With r2SCAN+rVV10, we obtain for amorphous La44Ta31Al25 oxide (remark: a learned potential made the glass) a minimum thermal conductivity κ_min at 300 K from the Cahill model of 0.83 W/(m K), a high-T Cahill-Watson-Pohl minimum thermal conductivity of 0.91 W/(m K), a speed of sound (longitudinal) of 4.64 km s⁻¹ and a shear wave velocity of 2.42 km s⁻¹.

With r2SCAN+rVV10, we obtain for a-C-H (43 at.% H, balance C, ρ = 1.752 g/cm³) (remark: a learned potential made the glass) a minimum thermal conductivity κ_min at 300 K from the Cahill model of 1.8 W/(m K), a high-T Cahill-Watson-Pohl minimum thermal conductivity of 2.9 W/(m K), a speed of sound (longitudinal) of 8.90 km s⁻¹ and a shear wave velocity of 4.83 km s⁻¹.

With r2SCAN+rVV10, we obtain for a-Al0.76Y0.12Zr0.12O1.56 (remark: a learned potential made the glass) a minimum thermal conductivity κ_min at 300 K from the Cahill model of 1.3 W/(m K), a high-T Cahill-Watson-Pohl minimum thermal conductivity of 1.6 W/(m K), a speed of sound (longitudinal) of 7.24 km s⁻¹ and a shear wave velocity of 3.85 km s⁻¹.

With r2SCAN+rVV10, we obtain for a-Al0.91Mg0.09O1.45 (remark: a learned potential made the glass) a minimum thermal conductivity κ_min at 300 K from the Cahill model of 1.4 W/(m K), a high-T Cahill-Watson-Pohl minimum thermal conductivity of 1.9 W/(m K), a speed of sound (longitudinal) of 7.93 km s⁻¹ and a shear wave velocity of 4.37 km s⁻¹.

With r2SCAN+rVV10, we obtain for a-In0.61Ga0.39Ox (remark: a learned potential made the glass) a minimum thermal conductivity κ_min at 300 K from the Cahill model of 0.95 W/(m K), a high-T Cahill-Watson-Pohl minimum thermal conductivity of 1.1 W/(m K), a speed of sound (longitudinal) of 5.25 km s⁻¹ and a shear wave velocity of 2.64 km s⁻¹.

Calculations on a-Ga0.12Te0.88 with r2SCAN+rVV10 (remark: a learned potential made the glass; its conductivities tend to be high) yield a minimum thermal conductivity κ_min at 300 K from the Cahill model of 0.23 W/(m K), a high-T Cahill-Watson-Pohl minimum thermal conductivity of 0.24 W/(m K), a speed of sound (longitudinal) of 2.20 km s⁻¹ and a shear wave velocity of 1.21 km s⁻¹.

With r2SCAN+rVV10, we obtain for a-Ta0.7Si0.3O2.35 (remark: a learned potential made the glass) a minimum thermal conductivity κ_min at 300 K from the Cahill model of 0.81 W/(m K), a high-T Cahill-Watson-Pohl minimum thermal conductivity of 0.87 W/(m K), a speed of sound (longitudinal) of 4.30 km s⁻¹ and a shear wave velocity of 2.45 km s⁻¹.

Calculations on a-Sn0.71Mg0.29O1.71 with r2SCAN+rVV10 (remark: a learned potential made the glass) yield a minimum thermal conductivity κ_min at 300 K from the Cahill model of 1.0 W/(m K), a high-T Cahill-Watson-Pohl minimum thermal conductivity of 1.2 W/(m K), a speed of sound (longitudinal) of 5.62 km s⁻¹ and a shear wave velocity of 2.96 km s⁻¹.

With r2SCAN+rVV10, we obtain for amorphous Ti73Al27 oxide (remark: a learned potential made the glass) a minimum thermal conductivity κ_min at 300 K from the Cahill model of 1.3 W/(m K), a high-T Cahill-Watson-Pohl minimum thermal conductivity of 1.6 W/(m K), a speed of sound (longitudinal) of 6.76 km s⁻¹ and a shear wave velocity of 3.65 km s⁻¹.

With r2SCAN+rVV10, we obtain for amorphous hafnium zirconium lanthanum aluminum oxynitride (Zr/(Hf+Zr+La+Al) = 0.27, La/(Hf+Zr+La+Al) = 0.26, Al/(Hf+Zr+La+Al) = 0.08, N/(N+O) = 0.42) (remark: a learned potential made the glass) a minimum thermal conductivity κ_min at 300 K from the Cahill model of 0.84 W/(m K), a high-T Cahill-Watson-Pohl minimum thermal conductivity of 0.92 W/(m K), a speed of sound (longitudinal) of 4.77 km s⁻¹ and a shear wave velocity of 2.49 km s⁻¹.

With r2SCAN+rVV10, we obtain for a-As0.37Te0.17Se0.46 (remark: a learned potential made the glass; its conductivities tend to be high) a minimum thermal conductivity κ_min at 300 K from the Cahill model of 0.25 W/(m K), a high-T Cahill-Watson-Pohl minimum thermal conductivity of 0.25 W/(m K), a speed of sound (longitudinal) of 2.16 km s⁻¹ and a shear wave velocity of 1.14 km s⁻¹.

With r2SCAN+rVV10, we obtain for amorphous Ta52Ga26Ti22 oxide (remark: a learned potential made the glass) a minimum thermal conductivity κ_min at 300 K from the Cahill model of 0.84 W/(m K), a high-T Cahill-Watson-Pohl minimum thermal conductivity of 0.91 W/(m K), a speed of sound (longitudinal) of 4.31 km s⁻¹ and a shear wave velocity of 2.38 km s⁻¹.

With r2SCAN+rVV10, we obtain for amorphous B42Si30N21H7 at 2.657 g/cm³ (remark: a learned potential made the glass) a minimum thermal conductivity κ_min at 300 K from the Cahill model of 1.7 W/(m K), a high-T Cahill-Watson-Pohl minimum thermal conductivity of 2.6 W/(m K), a speed of sound (longitudinal) of 10.1 km s⁻¹ and a shear wave velocity of 5.81 km s⁻¹.

Calculations on a-Ge0.16Si0.07As0.09Se0.68 with r2SCAN+rVV10 (remark: a learned potential made the glass; its conductivities tend to be high) yield a minimum thermal conductivity κ_min at 300 K from the Cahill model of 0.25 W/(m K), a high-T Cahill-Watson-Pohl minimum thermal conductivity of 0.25 W/(m K), a speed of sound (longitudinal) of 2.09 km s⁻¹ and a shear wave velocity of 1.16 km s⁻¹.

With r2SCAN+rVV10, we obtain for 49.5In2O3–33.9Ga2O3–16.5HfO2 glass (mol%) (remark: a learned potential made the glass) a minimum thermal conductivity κ_min at 300 K from the Cahill model of 0.93 W/(m K), a high-T Cahill-Watson-Pohl minimum thermal conductivity of 1.0 W/(m K), a speed of sound (longitudinal) of 4.97 km s⁻¹ and a shear wave velocity of 2.57 km s⁻¹.

With r2SCAN+rVV10, we obtain for 57.1HfO2–23.8Nb2O5–12.2La2O3–6.8SiO2 glass (mol%) (remark: a learned potential made the glass) a minimum thermal conductivity κ_min at 300 K from the Cahill model of 0.83 W/(m K), a high-T Cahill-Watson-Pohl minimum thermal conductivity of 0.91 W/(m K), a speed of sound (longitudinal) of 4.61 km s⁻¹ and a shear wave velocity of 2.38 km s⁻¹.